r²SCAN+rVV10 run on BaPd4Bi12 in Im-3 finished: real relative permittivity (n² − k²) at 633 nm = -12, imaginary part of the dielectric function at 633 nm = 23
DFT (r2SCAN) run on K4SiO4 in P21/c finished: n(K 3p) per atom summed over filled states = 5.9, occupied K 3p band centre relative to the VBM = -12.59 eV, n(Si 3p) per atom summed over filled states = 0.9, occupied Si 3p band centre relative to the VBM = -3.00 eV, n(O 2p) per atom summed over filled states = 5.3, occupied O 2p band centre relative to the VBM = -1.47 eV
DFT (r2SCAN) run on BaZnGaAl2 in I4mm finished: Ba 5d PDOS at EF (states/eV/Ba atom) = 0.49, Zn 3d PDOS at EF (states/eV/Zn atom) = 0.014, Ga 4s PDOS at EF (states/eV/Ga atom) = 0.013, Ga 4p PDOS at EF (states/eV/Ga atom) = 0.38, Al 3p PDOS at EF (states/eV/Al atom) = 0.33
DFT (r2SCAN) run on monoclinic ordered Ba₀.₅Ca₀.₅P₂O₆ in P2₁/c finished: elastic tensor component C44 = 22.2 GPa, elastic tensor component C55 = 29.9 GPa, elastic tensor component C66 = 36.4 GPa, elastic tensor component C15 = -0.8 GPa, elastic tensor component C25 = 2.8 GPa, elastic tensor component C35 = -1.6 GPa
DFT (r2SCAN) run on tetragonal ScTi₂AlC in P4/mmm finished: ρ × λ (worst axis) = 15.1 ×10⁻¹⁶ Ω m²
r²SCAN+rVV10 run on monoclinic Y₄PdTe₂Se in P2/m finished: unscreened Drude plasma energy = 2.71 eV, minimum unscreened plasma energy over polarizations = 2.29 eV, lowest plasmon frequency = 14.94 eV, solar absorptance at zero transmittance = 58 %, visible light transmittance of a 10 nm film = 58 %, hyperbolic window width = 0.00 eV
hybrid DFT (HSE06) run on tetragonal BaAgF₄ in I4/mcm finished: computed Eg (direct) = 3.17 eV
r²SCAN+U+rVV10 run on Cs2MnPdBr6 in Fm-3m finished: depth of the opposite-spin VBM below the overall VBM = 0.33 eV, width of the fully spin-polarized energy window above the CBM = 3.23 eV